First-principles data

At the DFT-PBE level, a neutral Cu vacancy (site 1 of 2) in Cu2InGaS4 [I-4] (32-atom cell, from the pure elements) shows an E$_{form}$ of 0.7 eV.